Simulation summary

Calculations on a (110)-oriented film of AlSb (aluminum antimonide) (≈8-Å-thick layer) with revPBE yield a work function Φ of 4.78 eV. Calculations on the B1 lutetium monoselenide(110) surface (5.9 Å thick film) with PBEsol yield a work function Φ of 3.24 eV. As measured, ZrAl3 (phase not stated) has a work function of 3.31 eV (1400 K, approximate). With PBEsol, we obtain for the D023 zirconium trialuminide(100) surface [I4/mmm] (6.0 Å thick film) a work function Φ of 4.34 eV. With PBEsol, we obtain for the TiCrC<sub>2</sub>(11-20) surface [R-3m] (4.4 Å thick film) (remark: doubtful) a work function Φ of 4.33 eV. With PBEsol, we obtain for the (010) surface of TiNbGe2 [Cmmm] (7.0 Å film) a work function Φ of 4.03 eV. With MS2, we obtain for a (110)-oriented film of AlCu (≈8-Å-thick layer) a work function Φ of 4.58 eV. In experiments on Mo2C (phase not stated), the work function is 4.74 eV. Calculations on the orthorhombic dimolybdenum carbide(010) surface (6.1 Å thick film) with revPBE yield a work function Φ of 3.68 eV. Calculations on the RuCuAl<sub>4</sub>(100) surface [I422] (8.9 Å thick film) with PBEsol yield a work function Φ of 4.36 eV. Experiment gives the (001) surface of Al (Fm-3m) a work function of 4.41 eV (fcc, (001) face). Calculations on a (001) slab of Al (aluminum) (16.1 Å thick film) with r²SCAN+D3(BJ) yield a work function Φ of 4.24 eV. Measurements on VO2 (P21/c) find a work function of 4.81 eV. Calculations on the tetragonal rutile vanadium dioxide(100) surface (6.8 Å thick film) with r2SCAN yield a work function Φ of 6.00 eV. Calculations on the TaMn<sub>2</sub>Al(110) surface [Fm-3m] (4.2 Å thick film) with PBEsol yield a work function Φ of 4.56 eV. With LDA, we obtain for the Ca<sub>2</sub>AgSi(010) surface [Amm2] (5.9 Å thick film) a work function Φ of 3.08 eV. When the (111) surface of LaB6 (Pm-3m) is measured, the work function is 2.9 eV (single crystal, (111) face, thermionic and retarding methods). With r²SCAN+rVV10, we obtain for a (111) slab of LaB<sub>6</sub> (lanthanum hexaboride) [Pm-3m] (9.5 Å thick film) a work function Φ of 4.11 eV. Calculations on the FeB-type hafnium monosilicide(001) surface (15.6 Å thick film) with r2SCAN yield a work function Φ of 4.08 eV. With LDA, we obtain for a (100)-oriented film of AgAl<sub>3</sub> (≈10-Å-thick layer, film plane {111} in the underlying cubic frame, outermost Al exchanged for Sn) a work function Φ of 4.29 eV. Calculations on the InGaAlSb<sub>3</sub>(100) surface [Imm2] (6.7 Å thick film) with PBE (remark: doubtful) yield a work function Φ of 4.64 eV. With PBE, we obtain for a (001)-oriented film of GaAl<sub>4</sub> (≈12-Å-thick layer, film plane {311} in the underlying cubic frame, outermost Al exchanged for Zn) a work function Φ of 4.15 eV. With HSE06, we obtain for the (100) surface of PNbS4 [I-4] (14.1 Å film) (remark: doubtful: the cells may differ in a second way, such as a distortion that only some of them made, so their differences needn't come from the stated change) a work function Φ of 5.63 eV. With PBE, we obtain for the PdNiGe<sub>2</sub>(010) surface [P2<sub>1</sub>/m] (3.5 Å thick film) a work function Φ of 4.66 eV. Calculations on the Ti<sub>4</sub>Al<sub>2</sub>CN(10-10) surface [P-3m1] (5.2 Å thick film) with PBEsol yield a work function Φ of 4.26 eV. With PBE+D3(BJ), we obtain for a (001) film of LiAg2 (about 14 Å thick ({0001} on the underlying hexagonal axes), with Cd for the outermost Ag) a work function Φ of 4.02 eV. Experiment gives the (11-20) surface of Re (P63/mmc) a work function of 5.08 eV (single crystal, (11-20) face, clean surface, field emission). With r2SCAN, we obtain for the hcp rhenium(11-20) surface [P6<sub>3</sub>/mmc] (6.9 Å thick film) a work function Φ of 4.72 eV. Calculations on the B2 TiZn(110) surface [Pm-3m] (6.6 Å thick film) with PBEsol yield a work function Φ of 4.41 eV. Calculations on the Ta<sub>2</sub>AsP(010) surface [Imm2] (5.1 Å thick film) with PBE yield a work function Φ of 4.51 eV. With revPBE, we obtain for a two-dimensional structure of WMoTe<sub>4</sub> [Pmn2<sub>1</sub>] (3L) (remark: doubtful) a work function Φ of 4.37 eV. Calculations on the marcasite-type nickel diarsenide(100) surface (7.1 Å thick film) with PBEsol yield a work function Φ of 4.86 eV. With PBEsol, we obtain for a (11-20) slab of MnBi (manganese bismuth) [P6<sub>3</sub>/mmc] (6.2 Å thick film) a work function Φ of 4.02 eV. With PBE, we obtain for the HfTaSi<sub>2</sub>(11-20) surface [R-3m] (5.5 Å thick film) a work function Φ of 4.44 eV. With rev-vdW-DF2, we obtain for a two-dimensional structure of CrNbS<sub>2</sub>Se<sub>2</sub> [P2/m] (2L) a work function Φ of 5.49 eV. Calculations on the Ga<sub>3</sub>Ge<sub>2</sub>(10-11) surface [R-3m] (5.3 Å thick film) with r2SCAN yield a work function Φ of 4.13 eV. With LDA, we obtain for a (10-10)-oriented film of PtSn (about 7 Å thick, with indium in place of the outermost tin) a work function Φ of 4.26 eV. With PBE, we obtain for the MoSi2-type Ti<sub>2</sub>Pd(110) surface (11.0 Å thick film) a work function Φ of 4.06 eV.